Within phonons at Γ and the response to a field (r2SCAN+rVV10), kochkarite (PbBi4Te7) is found to have a static permittivity, as AMSET was given it of 82.5 and a polar phonon's effective energy of 15 meV. Within phonons at Γ and the response to a field (r2SCAN+rVV10), monoclinic Ag2Ga2Te3S (C2, monoclinic) (temperature: 600, bands: hse06, carriers: holes, doping: 19) is found to have a static permittivity, as AMSET was given it of 11.6 and a polar phonon's effective energy of 22 meV. Within phonons at Γ and the response to a field (r2SCAN), tetragonal In3AlP4 (I-42m, tetragonal) (temperature: 900, bands: hse06, carriers: electrons, doping: 19) is found to have a static permittivity, as AMSET was given it of 11.7 and a polar phonon's effective energy of 42 meV. monoclinic CuCdGaS3 (Cm, monoclinic) was studied in phonons at Γ and the response to a field (r2SCAN+rVV10), where its static permittivity, as AMSET was given it equals 10.1 and its polar phonon's effective energy equals 35 meV. Within phonons at Γ and the response to a field (r2SCAN+rVV10), tetragonal BeSnP2 (I-42d, tetragonal) is found to have a static permittivity, as AMSET was given it of 11.7 and a polar phonon's effective energy of 40 meV. Within phonons at Γ and the response to a field (r2SCAN), monoclinic CuBSeS (Cc, monoclinic) (temperature: 600, bands: hse06, carriers: holes, doping: 19) is found to have a static permittivity, as AMSET was given it of 9.6 and a polar phonon's effective energy of 53 meV. Within phonons at Γ and the response to a field (r2SCAN+rVV10), cubic CdZn3S4 (P-43m, cubic) is found to have a static permittivity, as AMSET was given it of 8.6 and a polar phonon's effective energy of 41 meV. Within phonons at Γ and the response to a field (r2SCAN+rVV10), rhombohedral HgCd4Se5 (R3m, rhombohedral) is found to have a static permittivity, as AMSET was given it of 12.3 and a polar phonon's effective energy of 20 meV. orthorhombic ZnGa2GeN4 (Pmn21, orthorhombic) (temperature: 600, bands: hse06, carriers: holes, doping: 19) was studied in phonons at Γ and the response to a field (r2SCAN), where its static permittivity, as AMSET was given it equals 10.0 and its polar phonon's effective energy equals 87 meV. Within phonons at Γ and the response to a field (r2SCAN+rVV10), rhombohedral NaMg4P3 (R-3m, rhombohedral) is found to have a static permittivity, as AMSET was given it of 14.7 and a polar phonon's effective energy of 35 meV. Within phonons at Γ and the response to a field (r2SCAN+rVV10), tetragonal BaAu2S2 (I41/amd, tetragonal) is found to have a static permittivity, as AMSET was given it of 13.1 and a polar phonon's effective energy of 11 meV. tetragonal Cd2GeSiP4 (I-4, tetragonal) (temperature: 900, bands: hse06, carriers: holes, doping: 19) was studied in phonons at Γ and the response to a field (r2SCAN), where its static permittivity, as AMSET was given it equals 12.7 and its polar phonon's effective energy equals 38 meV. Ca6Sn2NF (Fm-3m) was studied in phonons at Γ and the response to a field (r2SCAN), where its static permittivity, as AMSET was given it equals 28.5 and its polar phonon's effective energy equals 25 meV. Within phonons at Γ and the response to a field (r2SCAN+rVV10), tetragonal MgAl2Te4 (I-4, tetragonal) is found to have a static permittivity, as AMSET was given it of 8.5 and a polar phonon's effective energy of 34 meV. Within phonons at Γ and the response to a field (r2SCAN+rVV10), monoclinic RbIn5S8 (C2/m, monoclinic) is found to have a static permittivity, as AMSET was given it of 21.8 and a polar phonon's effective energy of 21 meV. Within phonons at Γ and the response to a field (r2SCAN), LiSi2N3 (Cmc21) is found to have a static permittivity, as AMSET was given it of 8.5 and a polar phonon's effective energy of 103 meV. Within phonons at Γ and the response to a field (r2SCAN+rVV10), tetragonal CdBe4Te5 (I-4, tetragonal) (temperature: 900, bands: hse06, carriers: electrons, doping: 19) is found to have a static permittivity, as AMSET was given it of 8.9 and a polar phonon's effective energy of 35 meV. sulvanite-type Cu3VTe4 (temperature: 600, carriers: electrons, doping: 19) was studied in phonons at Γ and the response to a field (r2SCAN+rVV10), where its static permittivity, as AMSET was given it equals 11.4 and its polar phonon's effective energy equals 13 meV. Within phonons at Γ and the response to a field (r2SCAN+rVV10), InAlSb2 (P-4m2) is found to have a static permittivity, as AMSET was given it of 13.7 and a polar phonon's effective energy of 24 meV. Within phonons at Γ and the response to a field (r2SCAN), rh-In2O3 is found to have a static permittivity, as AMSET was given it of 12.1 and a polar phonon's effective energy of 67 meV. Within phonons at Γ and the response to a field (r2SCAN+rVV10), hexagonal NaBeSb (P63/mmc, hexagonal) (temperature: 900, bands: hse06, carriers: electrons, doping: 19) is found to have a static permittivity, as AMSET was given it of 12.4 and a polar phonon's effective energy of 24 meV. Sr4ZrN4 (P-1) was studied in phonons at Γ and the response to a field (r2SCAN), where its static permittivity, as AMSET was given it equals 16.2 and its polar phonon's effective energy equals 47 meV. Within phonons at Γ and the response to a field (r2SCAN+rVV10), orthorhombic MgHgSe2 (Pmn21, orthorhombic) is found to have a static permittivity, as AMSET was given it of 12.6 and a polar phonon's effective energy of 17 meV. Tl3NbSe4 (I-43m) was studied in phonons at Γ and the response to a field (r2SCAN+rVV10), where its static permittivity, as AMSET was given it equals 18.5 and its polar phonon's effective energy equals 13 meV.